Computed values

According to GGA-PBE, Zn substituting for Cd in CdS in P-3m1 (1 in 18) has a ΔE_sub of 0.20 eV. At the r²SCAN level, neutral interstitial argon in BC8 germanium (supercell of 32 atoms) shows a greatest distance moved by any host atom of 1.537 angstrom. At the r²SCAN level, a neutral O vacancy (site 5 of 8) in Sn4Si3GeO16 in Imm2 (24-atom cell) shows a computed widest DOS gap near the Fermi level EF of 2.836 eV and a computed E_LUMO − E_HOMO of 2.836 eV. According to AM05, a neutral manganese vacancy in manganous oxide in R3̄m, No. 166 (supercell of 28 atoms) has a total spin magnetic moment of the cell of 3 μB and a max. atomic spin moment ms of 3.957 μB.